Simulation summary

Compound & Symmetry & System & Functional & Specific surface energy [J m⁻²] \\
\hline
NiCrSm2Si4 & #59 & (105) surface plane & r2SCAN & 1.43 \\
CoSrGe & #109 & (101) surface plane & r2SCAN & 0.91 \\